First-principles data

r²SCAN predicts that BiTeTl₂ (I4/mcm) has a density of 9.45 g/cm³, a cohesive energy of 2.35 eV/atom and a states at Fermi level of 0.154 per eV per atom. r²SCAN+rVV10 gives brannerite-type O₆ThTi₂ a density of 6.12 g/cm³, an energy above competing phases of 10 meV/atom and a cohesive energy of 7.37 eV/atom. In the lab, it shows a density of 6.13 g/cm³ (synthetic, calcined hydroxides, X-ray diffraction). r²SCAN gives BaCs₂Sn₆ (P-3m1) a density of 5.14 g/cm³, a cohesive energy of 2.95 eV/atom and a states at Fermi level of 0.52 per eV per atom. r²SCAN gives Cs₂Cu₃F₁₂Hf (R-3m) a density of 4.75 g/cm³, an energy above competing phases of 1 meV/atom and a cohesive energy of 4.44 eV/atom. optB86b-vdW gives Br₂Pd (C2/m) a density of 5.46 g/cm³ and an energy above competing phases of 41 meV/atom. Experimentally, Br2Pd (monoclinic P2_1/c, P21/c) has a density of 5.35 g/cm³ (pyknometry). r²SCAN gives F₆IrMn (R-3) a density of 6.01 g/cm³, an energy above competing phases of 11 meV/atom, a cohesive energy of 4.13 eV/atom and a states at Fermi level of 0.50 per eV per atom. r²SCAN+rVV10 predicts that AgCl₆Pt (R-3) has a density of 4.87 g/cm³, an energy above competing phases of 26 meV/atom, a cohesive energy of 2.74 eV/atom and a states at Fermi level of 0.62 per eV per atom. r²SCAN gives Ru4Pt4Sb (Cmmm) a density of 15.19 g/cm³, an energy above competing phases of 38 meV/atom, a cohesive energy of 5.70 eV/atom and a states at Fermi level of 0.66 per eV per atom. PBE gives O₅Sc₃Y (Cmcm) a density of 4.70 g/cm³, a cohesive energy of 6.79 eV/atom and a states at Fermi level of 0.39 per eV per atom. r²SCAN predicts that MoVW₂ (Fm-3m) has a density of 14.13 g/cm³, an energy above competing phases of 11 meV/atom, a cohesive energy of 6.64 eV/atom and a states at Fermi level of 0.42 per eV per atom. r²SCAN predicts that AgCaF₄ (I4/mcm) has a density of 4.53 g/cm³, an energy above competing phases of -12 meV/atom and a cohesive energy of 4.21 eV/atom. r²SCAN+rVV10 predicts that Cl₆CsRbSc₂ (P6₃/mmc) has a density of 3.20 g/cm³, an energy above competing phases of 28 meV/atom and a cohesive energy of 4.12 eV/atom.